First-principles data

- gaseous GeCl(NH2)⁺, doublet, cation of: amidochlorogermanium: ωB97X-D3(BJ) Hirshfeld charge on the Ge atom 0.76 e, Hirshfeld charge on the Cl atom 0.09 e, Hirshfeld charge on the amido ligand 0.15 e, Hirshfeld spin population on the Ge atom 0.67, Hirshfeld spin population on the Cl atom 0.21, Hirshfeld spin population on the amido ligand 0.12
- monoclinic InGaZnO4 [P2/m], Se_O, Ga and Zn ordered in rows, charge +3, spin 1/2, on the O site with 1 Ga and 3 In at a mean 2.15 Å, about C1 symmetry, nucleus: In with 6 O at 2.14 to 2.22 Å, 4.19 Å from the atom with the most spin: HSE06 (remark: this charge is never the stable one; the isotropic part lacks core polarization) isotropic ¹¹⁵In hyperfine coupling a 39.8 MHz, axial ¹¹⁵In hyperfine coupling b (A∥ = a + 2b) 7.85 MHz
- GaMe3 adsorbed on amorphous SiO2 with 2.1 OSiMe3 and 2.1 OH per nm², 0.69 intact molecules per nm²: HSE06-D3//r2SCAN+rVV10 (remark: not checked against measurements; distant slab atoms move, so it may depend on the cell's size; one small patch, and a learned potential made the glass; the surface is metastable, as it has a lower form) adsorption energy (negative if bound) -0.81 eV
- monoclinic (P21/c) ZrO2 with Pb on 3.12% of the cation sites and compensating vacancies on 1.56% of the O sites, stress-free, one quasi-random Zr31PbO63 cell: r2SCAN+rVV10 mean Bader charge of Pb 1.37 e, mean Bader charge of Zr 2.68 e, mean Bader charge of O -1.34 e